Calculated properties

Si, Pt on a lattice site, charge -1, spin 1/2, about C1 symmetry, nucleus: Pt with 4 Si at 2.31 to 2.34 Å, part of the defect and with the most spin
functional: HSE06 hybrid DFT
remark: transition-metal guests' couplings missed their lab check; not the lowest state that a search found; the ground state is unsure; much of the isotropic part may be the PAW potential's error; the orbital term is left out, and may be large
¹⁹⁵Pt hyperfine A-tensor eigenvalue closest to zero: 243 MHz
platinum-195 hyperfine interaction principal value of second-largest magnitude: -431 MHz
largest-magnitude principal value of the ¹⁹⁵Pt hyperfine tensor: -735 MHz
core-polarization part of the isotropic ¹⁹⁵Pt hyperfine coupling: -138 MHz